CmPt2 [Fd-3m], neutral Pt vacancy, 24-atom cell by HSE06 → average DOS within approximately ±0.4 eV of the Fermi level 0.373 states/eV per atom, degree of spin polarisation around E_F 11.25 %, total magnetic moment per cell 56.44 Bohr magnetons, largest on-site spin moment 6.932 Bohr magnetons